CuAlSTe in I212121, As substituting for S, 1 in 8 by revTPSS (remark: doubtful: it includes the strain energy of another functional's geometry) => substitution energy 1.59 eV
Zr8C5N3 in R-3m, No. 166, substitutional S on the C site (site 2 of 3), site fraction 1/10 by r2SCAN+SOC => substitution energy -0.04 eV
Ga2Ag2SSe3 in C2, No. 5, substitutional Al on the Ga site, site fraction 1/8 by PET-OMat-S+D3(BJ) (machine-learned potential) => substitution energy -0.72 eV
beta-Ti3Au in Pm-3n, Pd substituting for Ti, 1 in 24 by DFT (PBEsol) => substitution energy -0.38 eV
GaInN2 in Pc, No. 7, substitutional O on the N site (site 3 of 4), site fraction 1/16 by MACE-MPA-0 (machine-learned potential) => substitution energy -2.45 eV
chalcopyrite silver aluminum sulfide, substitutional In on the Ag site, site fraction 1/8 by DFT-LDA (remark: doubtful: it includes the strain energy of another functional's geometry) => substitution energy 1.26 eV
NbHf3C4 in Cmmm, No. 65, substitutional O on the C site (next to 4 Hf and 2 Nb), site fraction 1/16 by DFT (PBEsol) => substitution energy -3.48 eV
Rh4Mo in C2/m, No. 12, substitutional W on the Mo site, site fraction 1/6 by HSE06 hybrid DFT => substitution energy -0.15 eV